Simulation summary

Formula & Space group & Case & Method & Remark & Result \\
\hline
rhombohedral SnZnSeTe & No. 160 & (11$\bar{2}$0) facet, t$_{film}$ = 6.1 Å & PBE & - & VBM depth below vacuum 4.8 eV \\
monoclinic In$_{2}$Ga$_{2}$AlP$_{5}$ & No. 8 & - & PET-OMAD-S (machine-learned potential) & - & min. optical phonon freq. at Γ (imag. as negative) 58.94 cm^-1 \\
orthorhombic Nb$_{2}$W & No. 69 & (0 0 1) facet, t$_{film}$ = 20.6 Å & PET-MAD-S 1.6 (machine-learned potential) & - & surface energy per unit area 2.1 J m⁻² \\
orthorhombic W$_{2}$MoGe$_{2}$Si$_{4}$ & No. 44 & - & PBE & - & V/N 14 Å³ per atom \\
tetragonal Ga$_{2}$Te$_{5}$ & No. 87 & - & PBEsol & - & V/N 30 Å³ per atom \\
hexagonal H$_{4}$AsF & No. 186 & Se substituting for F (Se$_{\mathrm{F}}$), substitution level 1/6 & PBE & - & unit-cell parameter a 6.436 angstrom; c 9.950 angstrom; d$_{avg}$ (doped site to nearest atom) 1.495 angstrom; relative change in volume per atom 8.158 % \\
monoclinic MgPd$_{2}$PtN$_{3}$F$_{3}$ & No. 6 & - & PBE & doubtful: the cell and its end members may not have kept one structure & excess enthalpy over a mechanical mixture of Pm MgPt$_{3}$N$_{3}$F$_{3}$ and Pm MgPd$_{3}$N$_{3}$F$_{3}$ -71.05 meV/atom \\
WMoTe4 & Cm & - & BLYP & doubtful: it includes the strain energy of another functional's geometry & formation energy 0.0 eV per atom \\
orthorhombic Ta$_{2}$O$_{5}$ & No. 59 & (0 1 0) facet, t$_{film}$ = 6.5 Å & PBE & - & VBM depth below vacuum 5.3 eV \\
monoclinic Hf$_{2}$TiS$_{6}$ & No. 12 & ultrathin sheet, 2 monolayers & optB86b-vdW & - & calculated minimum direct band gap 0.520 eV \\
monoclinic Nb$_{2}$AlN$_{3}$ & No. 12 & O substituting for N (O$_{\mathrm{N}}$) (next to 3 Al and 3 Nb), substitution level 1/18 & PBEsol & - & unit-cell parameter a 10.45 angstrom; cell parameter along the b axis 2.917 angstrom; c 8.544 angstrom; avg. dopant–NN distance (6 neighbors) 2.187 angstrom; relative change in volume per atom 0.041 % \\
InAl2GaO6 & R3 & - & PW91 & - & excess enthalpy over a mechanical mixture of R3 InGa$_{3}$O$_{6}$ and R3 InAl$_{3}$O$_{6}$ 0.866 meV/atom \\